Calculated properties

A free-standing 2D crystal of Ge$_2$SSe (+1% biaxial strain in its plane) was studied in PET-MAD-S 1.6 (machine-learned potential) (remark: doubtful: it relaxed to a cell whose proportions differ from the given one's by over 8%), where its lowest ω$_{opt}$(Γ) (< 0 if imaginary) equals 39.77 cm^-1.

Within PBE+D3(BJ), germanium(IV) sulfide [P4$_2$/nmc] (-3% biaxial strain in the (001) plane) is found to have a lowest ω$_{opt}$(Γ) (< 0 if imaginary) of 38.90 cm^-1, a mean electronic dielectric constant ε$_∞$ of 6.216 and a n$_∞$ (orientational average) of 2.493. As measured, unstrained GeS2 (amorphous) has a refractive index of 2.2 (at 589 nm).

WTiO4 [Cmmm] was studied in PET-OMAD-S (machine-learned potential), where its lowest ω$_{opt}$(Γ) (< 0 if imaginary) equals -32.80 cm^-1.

Within PET-OMat-S+D3(BJ) (machine-learned potential), In$_5$GaPAs$_5$ [P3m1] is found to have a lowest ω$_{opt}$(Γ) (< 0 if imaginary) of 27.94 cm^-1.